Simulation summary

- gadolinium zirconate [C2/m, No. 12]: SevenNet-0+D3(BJ) (machine-learned potential) lowest optical phonon frequency at Γ (imaginary shown as negative) 50.38 cm^-1
- GaCdBi2 [Fm-3m]: HSE06 hybrid DFT heat of formation 0.1 eV per atom